Calculations on the Σ13 (510)[001] STGB of CsCl-type IrAl with DFT (PBEsol) (remark: not checked against measurements; the work of separation may be too high; may not be converged) yield a W_sep of 4.16 J m-2.

Calculations on AlCl3F adsorbed on Al-terminated γ-TiAl(110) with RPBE//rev-vdW-DF2 (remark: the same calculation in rev-vdW-DF2 missed its lab check) yield an energy of formation from Al(s), HCl(g), HF(g) and H2(g) of -5.27 eV.

With r2SCAN+rVV10, we obtain for the reaction GaI3* → Ga vacancy + GaI3(g) at a top Ga atom (originally bonded to 3 F and 2 O) on fluorinated β-Ga2O3(010), with 11.6 F per nm² (1.37 nm² cell) (remark: not checked against measurements; a state may be metastable; the surface is metastable, as it has a lower form) an energy to desorb the etch product of 3.58 eV.

Calculations on a C atom (in C4H10Al; bonded to 2 H, C and Al; one of 2 alike) of reacted AlEt3 (split into C4H10Al (on Si) and C2H5 (on Si)) on bare Si(100) in the p(2×2) buckled-dimer reconstruction (coverage 0.85 per nm²) with PBEsol ΔSCF on r2SCAN+rVV10 geometries (remark: not checked against measurements; other products may be lower) yield a carbon 1s core-electron binding energy shift (ΔCEBE) from C bonded to 2 H, C and Al in an isolated Al(C₂H₅)₃ molecule of -1.23 eV.

With PBEsol on r2SCAN+rVV10 geometries, we obtain for a vacuum-separated ZrO2 (010) slab containing 6 cation planes and constructed from the non-centrosymmetric orthorhombic structure (space group Pca2_1) (polar axis c, at -1.5% biaxial strain, bare) (remark: not checked against measurements) a surface formation energy (mean of both faces, relative to the equally strained crystal) of 1.78 J m-2, an energy relative to the unstrained bulk monoclinic (P21/c) phase of 546.8 meV per cation, a bulk energy difference ΔE (equally strained parent crystal minus unstrained monoclinic P21/c) of 64.1 meV per cation and an absolute value of the vacuum-level discontinuity across the film of 0.00 eV.

Calculations on the transition state in the aqueous cleavage of the Ti-N bond of Ti(OH)3-NHTi(OH)3 (a cluster model of the oxidised surface of a nitride of Ti) by water (helped by NH3) (3 further explicit waters, etchant at 1 mol/L, hydrolysis; at this point: Ti-N breaks) with B3LYP-D4/C-PCM yield a distance between the central Ti and the leaving N of 3.114 angstrom and an imaginary frequency magnitude of 85 cm⁻¹.

Calculations on gaseous LaOF (name: fluorooxolanthanum) with ωB97M-V without VV10//ωB97X-D3(BJ) yield a total dipole moment of 8.01 D.

With binary-encounter-Bethe (BEB) theory on Hartree-Fock orbitals with an ωB97M-V threshold, we obtain for gaseous Mo(iPrCp) (name: (isopropylcyclopentadienyl)molybdenum) (remark: not checked against measurements; Hartree-Fock's electronic state may differ from DFT's) an electron-impact ionisation rate coefficient for Maxwellian electrons at kT = 2 eV of 2.4e-15 m³/s, an electron-impact ionisation rate coefficient for Maxwellian electrons at kT = 3 eV of 1.1e-14 m³/s, an electron-impact ionisation rate coefficient for Maxwellian electrons at kT = 5 eV of 4.7e-14 m³/s and an electron-impact ionisation rate coefficient for Maxwellian electrons at kT = 10 eV of 1.9e-13 m³/s.

With scalar-relativistic PBE0, we obtain for an isolated pair of neutral Ga and As atoms (lowest electronic state found, relative to the separate atoms) (remark: not checked against measurements) a V(r = 0.6 Å) of 898.7 eV, a V(r = 0.7 Å) of 528.7 eV, a V(r = 0.8 Å) of 298.2 eV, a V(r = 0.9 Å) of 172.1 eV, a V(r = 1 Å) of 103.3 eV and a V(r = 1.1 Å) of 63.88 eV.

With r2SCAN on r2SCAN+rVV10 geometries, we obtain for the reaction Si-O + HCl → Si-Cl + H-O of one molecule with one Si-O bond in a-SiO2 (at one 1.62 Å bond picked for a low transition state, with the attacked Si bonded to 4 O, and the leaving O to 2 Si at an angle of 128° to the bond) (remark: barely checked against measurements; a learned potential made the glass; probably about 0.2 eV too low, to judge by coupled cluster on molecules; the highest of 2 saddles; a higher saddle may lie on the way) an energy of the activated complex relative to the free gas and the bare glass of 0.96 eV and an activation energy Ea from the lowest-energy pre-reaction state at the bond of 1.03 eV.

With r2SCAN+rVV10, we obtain for aniline adsorbed on hydroxylated monoclinic HfO2(-111), with 2.3 terminal OH and 2.3 bridging OH per nm² (coverage 0.76 per nm², intact) (remark: not checked against measurements) an E_ads (negative for stable adsorption) of -1.69 eV.

Calculations on an O atom (neighbours Ga at 1.88 Å (which has 5 O), Ga at 2.05 Å (5 O), In at 2.10 Å (5 O), In at 2.37 Å (6 O)) in amorphous In-Ga oxide (In:Ga = 1:1) (defect-free, quenched sample 3, 1 eV broadening, energy scale calibrated to ZnO's measured peak) with r2SCAN with a full core hole (remark: not checked against measurements; a learned potential made the glass) yield an O K-edge σ_abs at peak 1 of 4 of 1.18 Mb, a cross section at the 2nd of 4 maxima in the O K-edge NEXAFS of 0.73 Mb, an O K-edge absorption cross section at the 3rd of 4 peaks of 0.87 Mb and a peak absorption cross section σ_peak at the oxygen K edge (4th peak out of 4) of 0.45 Mb.